Computed values

Within r2SCAN, MnZrSi (space group Pnma) is found to have a volumetric swelling on nitrogen uptake of 6.9 %, an average binding energy per N atom in the voids of 0.80 eV, a number of N atoms inserted per formula unit of 1 and a ΔE vs. competing phases (N-filled host) of 368 meV atom⁻¹.